First-principles data

## cadmium hydroxychloride (No. 186)
r2SCAN+rVV10 results
cadmium electric field gradient (Vzz): 8.34 ×10²¹ V/m²
EFG asymmetry parameter η at the Cd site: 0.00
oxygen electric field gradient (Vzz): 9.29 ×10²¹ V/m²
EFG asymmetry parameter η at the O site: 0.00
magnitude of the O quadrupole coupling constant: 5.75 MHz
highest-frequency O NQR line: 1.72 MHz

## NbRhPt₄ (No. 65)
r2SCAN results
single-crystal elastic constant C11: 369 GPa
single-crystal elastic constant C12: 214 GPa
single-crystal elastic constant C13: 202 GPa
single-crystal elastic constant C22: 368 GPa
single-crystal elastic constant C23: 210 GPa
single-crystal elastic constant C33: 369 GPa